Computed values

Task: estimate the rev-vdW-DF2 result for the reaction SiClF* → SiF* + Cl* on Si-terminated NiSi2(111) (remark: not checked against measurements).
Answer: reaction energy (each species adsorbed separately) -0.10 eV

Q: What does rev-vdW-DF2 give for an ordered monolayer of the phosphonic acid C4H11O3P (R-PO(OH)2 → RPO3* + H2, R = butyl) on bare (0001)-oriented cobalt surface (surface density 3.81 molecules per nm², 1 in each cell) (remark: not checked against measurements)?
A: The reaction energy per molecule (from the uncoated surface and the gas, negative if favourable) is -1.19 eV, the reaction energy per area (from the uncoated surface and the gas, negative if favourable) is -4.5 eV/nm² and the work function of the uncoated surface is 5.22 eV.

Q: What does r²SCAN give for wurtzite-type Al₀.₆₇Sc₀.₃₃N with lutetium substituted on 8.33% of the cation sites (no applied stress, one quasirandom Al₂₈Sc₁₆Lu₄N₄₈ supercell, lowest-energy route found for polarity inversion of 48 f.u., path unconstrained) (remark: not checked against measurements)?
A: The switching barrier is 61.9 meV per formula unit.

Task: estimate the RPBE on rescaled rev-vdW-DF2 geometries result for Si-terminated C49-TiSi₂(021) with one Ti atom 1.0 Å below the surface replaced by B (axes a < c < b, B relaxes off the site) (remark: the same calculation in rev-vdW-DF2 missed its lab check on pure metals; the real surface would probably be partly covered by its own adatoms; a host atom moved far off its site; metastable, as a structure with a displaced host atom lies lower; reference state: a host atom moved far off its site).
Answer: segregation energy (from the like site 4.5 Å deep, negative if this site is favored) -0.96 eV

Q: What does harmonic transition-state theory on RPBE//rev-vdW-DF2 give for H₂(ads) → 2 H(ads) on Ir(111) with 7.8 preadsorbed F atoms per nm² (A = 1.03 nm²) (remark: an adsorbed state may be short-lived)?
A: The log10 of the forward rate constant in s⁻¹ (200 °C) is 12.8, the log10 of the forward rate constant in s⁻¹ (300 °C) is 12.9 and the log10 of the forward rate constant in s⁻¹ (400 °C) is 13.0.

Task: estimate the optB88-vdW//rev-vdW-DF2 result for H atom adsorbed on Rh(111) at a H precoverage of 10.2 nm⁻² (A = 1.57 nm²) (remark: the same calculation in rev-vdW-DF2 missed its lab check on clean surfaces).
Answer: formation energy (against H2(g)) -0.41 eV

Task: estimate the RPBE on rescaled r²SCAN geometries (VASP) result for silver replacing gold at the intrinsic stacking fault on the (111) plane in Au (space group Fm3̄m) (remark: not checked against measurements).
Answer: segregation energy (on the site nearest the fault plane, negative if bound) 0.000 eV and segregation energy (on the lowest site near the fault, negative if bound) -0.001 eV

Task: estimate the r²SCAN result for a Ga atom (bonded to 5 O; 2.21 Å from the defect) at interstitial H (charge -1; as H on metal; nearest metals Ga at 1.5 Å, Ga at 2.2 Å, Ga at 2.8 Å, Ga at 3.1 Å and Ga at 3.7 Å) in amorphous In-Ga oxide (In:Ga = 1:2) (remark: such values missed their lab check; a learned potential made the glass; usually not the lowest form at this charge; includes a lasting rearrangement of the glass).
Answer: quadrupole coupling C_Q of ⁷¹Ga -23.6 MHz and field-gradient asymmetry η 0.17

Task: estimate the HSE06 on r²SCAN geometries result for an O atom (bonded to 1 In and 2 Ga; 2.50 Å from the defect) at an O vacancy holding two H (charge +2; as one H on metal and a hydroxyl; the missing O was bonded to 3 In and 1 Ga; nearest metals In at 2.1 Å, In at 2.2 Å, Ga at 2.3 Å, In at 2.4 Å and Ga at 3.4 Å) in amorphous InGaZnO4 (remark: such values missed their lab check; a learned potential made the glass).
Answer: quadrupole coupling C_Q of ¹⁷O 6.58 MHz

Q: What does ωB97M-V without VV10//ωB97X-D3(BJ) give for gaseous SOF3 (name: trifluorooxosulfur)?
A: The dipole moment is 1.05 D.

Q: What does ωB97X-D3(BJ) give for gaseous Nb(SH) (name: (sulfanyl)niobium)?
A: The zero-point energy is 0.224 eV.

Task: estimate the PBEsol + Landauer transport result for the (101̄2) symmetric tilt grain boundary about the [12̄10] axis in hcp Re (remark: the same calculation in r2SCAN missed its lab check).
Answer: specific resistance 0.600 fΩ m², mean electron reflection probability 44.8 % and Landauer conductance per area 0.7460 ×10¹⁵ S/m²

Q: What does harmonic transition-state theory on RPBE//rev-vdW-DF2 give for the decomposition of the AlI adsorbate to Al and I adatoms on molybdenum (321)?
A: The log10 of the forward rate constant in s⁻¹ (200 °C) is 11.4, the log10 of the forward rate constant in s⁻¹ (300 °C) is 11.5, the log10 of the forward rate constant in s⁻¹ (400 °C) is 11.6, the log10 of the backward rate constant in s⁻¹ (300 °C, per site at unit coverages) is 9.0 and the log10 of the reaction probability per collision from the gas (300 °C) is 0.0.

Q: What does transition-state theory on r²SCAN+rVV10 give for the reaction C2H5* → C2H4 + H* at a full inhibitor layer of iodoethane (bound by EtI → C2H5* + I*; 2.7 per nm²) on bare Cu(111) (1.48 nm² cell) (remark: this method missed its lab check on layers' densities and losses)?
A: The log10 of the net rate per site in s⁻¹, ignoring competing reactions (150 °C) is 5.0, the log10 of the net rate per site in s⁻¹, ignoring competing reactions (250 °C) is 6.5, the log10 of the net rate per site in s⁻¹, ignoring competing reactions (350 °C) is 7.5 and the log10 of the net rate per site in s⁻¹, ignoring competing reactions (450 °C) is 8.2.

Q: What does r²SCAN+rVV10 give for Ga-Lu co-doped wurtzite AlN with 4.17% Ga and 4.17% Lu on the cation sites (0 GPa, Al₄₄Ga₂Lu₂N₄₈ quasirandom supercell, single configuration)?
A: The effective coordination number of N is 3.9 and the mean bond length of N is 1.899 Å.

Q: What does r²SCAN+rVV10 give for the reaction Ge-O + H2O → Ge-OH + H-O of one molecule with one Ge-O bond in amorphous GeO₂ network (lowest-lying among such bonds considered) (remark: barely checked against measurements; a learned potential made the glass; probably about 0.2 eV too low, to judge by coupled cluster on molecules)?
A: The transition-state energy (relative to the free gas and the empty glass) is -0.13 eV.

Task: estimate the r²SCAN+rVV10 result for the reaction Si-CH3 + HCl → Si-Cl + CH4 of one molecule with one Si-CH3 bond in hydrogenated amorphous silicon carbonitride (SiCN:H) with 39% H (modelled as Si36N22C28H54) (at one 1.87 Å bond picked for a low transition state and for a low product, with the attacked Si bonded to 2 N and 2 C, and the leaving C to 3 H and 1 Si at angles of 110°, 111° and 113° to the bond, at the transition state) (remark: the glass is a bond-switching model; the highest of 2 saddles).
Answer: imaginary wavenumber with the rest of the glass held still 495 cm-1, distance from the attacked Si to the leaving C 2.11 Å, distance from the attacked Si to the molecule's Cl 3.53 Å, distance from the molecule's Cl to the transferred H 1.76 Å and distance from the leaving C to the transferred H 1.26 Å

Q: What does a collision-limit estimate on CCSD(T)//PBE0-D3(BJ) give for the gas-phase reaction SbMe2(OMe) → SbMe2 + OMe (remark: not checked against measurements)?
A: The log10 of an upper bound on the high-pressure rate constant in s⁻¹ (200 °C) is -14.2, the log10 of an upper bound on the high-pressure rate constant in s⁻¹ (300 °C) is -8.6 and the log10 of an upper bound on the high-pressure rate constant in s⁻¹ (400 °C) is -4.6.

Q: What does rev-vdW-DF2//r²SCAN+rVV10 give for the reaction N-H* + HfCp2Cl2 → N-Hf(C5H5)2Cl* + HCl (HfCp2Cl2 = dichlorobis(cyclopentadienyl)hafnium) at a full inhibitor layer of acetic acid (bound by AcOH + NH2* → C2H3O2* + NH3; 4.3 per nm²) on a-Si₃N₄ with an areal density of 4.3 per nm² for NH₂ and 4.3 per nm² for NH (supercell area of 1.16 nm²) (remark: not checked against measurements; a higher saddle may lie on the way; a spectator ligand has slipped on or left its metal; its edge-sharing tetrahedra may be unusually reactive; one patch of a glass that a learned potential made; the slab has a lower form)?
A: The transition-state energy (relative to the separated reactants) is 2.93 eV, the activation barrier (from the adsorbed state) is 3.71 eV and the shift of the transition-state energy by the inhibitor (inhibited less uninhibited surface, each at its best site) is 2.87 eV.

Q: What does transition-state theory on HSE06-D3(BJ)//r²SCAN+rVV10 give for the reaction [C5H13O2Si]* + Ru(dmbd)(CO)3 → [C5H13O2Si]Ru(dmbd)(CO)2* + CO (Ru(dmbd)(CO)3 = tricarbonyl(2,3-dimethylbutadiene)ruthenium) at a full inhibitor layer of trimethoxy(propyl)silane (bound by Si(nPr)(OMe)3 + H* → SiC5H13O2* + CH4O; 2.8 per nm²), less one molecule per cell, on amorphous SiO₂ with 4.1×10¹⁴ OH/cm² (1.45 nm² supercell, gas pressure 10 Pa) (remark: not checked against measurements; an unconfirmed saddle; one patch of a glass that a learned potential made; the slab has a lower form; with estimated vibrations)?
A: The Arrhenius activation energy of the reaction from the adsorbed state (250 °C) is 2.17 eV, the log10 of the rate constant of the reaction from the adsorbed state in s⁻¹ (250 °C) is -9.8, the log10 of the reverse rate constant in s⁻¹ (250 °C) is 10.6 and the log10 of the reaction probability per collision (250 °C) is -20.4.

Task: estimate the r²SCAN result for a ruthenium dopant on a gallium site (RuGa) in wurtzite GaN (total magnetic moment 0 μB for q = +1 and 1 μB for q = 0) (remark: such values missed their lab check).
Answer: emission width at 0 K (hole capture at charge 0) 0.41 eV

Task: estimate the dielectric-dependent range-separated hybrid r²SCAN result for zirconium substituting for tungsten next to one hydrogen adatom in free-standing monolayer 2H-WS₂ (remark: the same atoms are lower as another defect; such values missed their lab check).
Answer: transition level above valence band (0/-1) 1.14 eV, transition level below conduction band (0/-1) 1.79 eV and transition level relative to the vacuum level (0/-1) -5.29 eV

Task: estimate the PBEsol on HSE06 geometries result for an oxygen divacancy (VO–VO) in baddeleyite-type HfO₂ (charge -3, spin 1/2, on the O site with 4 Hf at a mean 2.20 Å and the O site with 4 Hf at a mean 2.20 Å, about Ci symmetry, nucleus: Hf with 5 O at 2.09 to 2.38 Å, 3.17 Å from the atom with the most spin, mean of 2 alike) (remark: hardly checked against measurements for such a metal; the orbital term is left out, and may be large; the isotropic part lacks core polarization).
Answer: isotropic ¹⁷⁷Hf hyperfine coupling a 48.1 MHz and axial ¹⁷⁷Hf hyperfine coupling b (A∥ = a + 2b) -3.69 MHz

Q: What does rev-vdW-DF2 give for hydrogen transfer from adsorbed Ta(NH₃)Cl₂ to the N-terminated ε-TaN(101̄1) surface to form adsorbed Ta(NH₂)Cl₂ (remark: this method puts whole depositions too far uphill)?
A: The reaction energy (each species adsorbed separately) is -1.38 eV.